Simulation summary

PBEsol on HSE06 geometries gives an O vacancy (charge 0; 0.4 Å into the Si from the interface; nearest its centre are Si at 1.3 Å, Si at 1.4 Å and O at 2.4 Å) in a stack of SiO2 on Si(001) under 1.5% biaxial compression (remark: atoms' shifts narrowly missed their lab check; one small model of the interface) a defect-induced Si 2p core-level binding energy shift (initial-state approximation, mean of 2 atoms at 4.1 Å from the defect centre) of -0.03 eV.
PBEsol on HSE06 geometries gives a Si dangling bond (backed by three Si, a centre of the Pb family) (charge 0; spin moment 1 μB; 0.9 Å into the Si from the Si/SiO2 interface at the channel's upper face; nearest its centre are Si at 0.0 Å, Si at 2.3 Å and Si at 2.3 Å) in a stack of (110) silicon with HfO2 over an interlayer of SiO2 (remark: atoms' shifts narrowly missed their lab check; one small model of the interface) a defect-induced initial-state Si 2p core-level shift for one atom 0.0 Å from the defect center of 0.36 eV, a mean initial-state Si 2p core-electron binding energy shift (ΔCEBE) induced by the defect on 2 atoms lying 2.3 Å from its centre, the lower in value of 2 classes at that radius of -0.01 eV, a change in Si 2p binding energy on introducing the defect (initial-state model, single atom, higher in value of 2 kinds of site 2.3 Å from the defect centre) of 0.17 eV, a defect-induced initial-state O 1s core-level shift for one atom 3.0 Å from the defect center of 0.22 eV, a defect-induced initial-state O 1s core-level shift for one atom 3.2 Å from the defect center of -0.01 eV and a defect-induced initial-state O 1s core-level shift for one atom 3.4 Å from the defect center of 0.02 eV.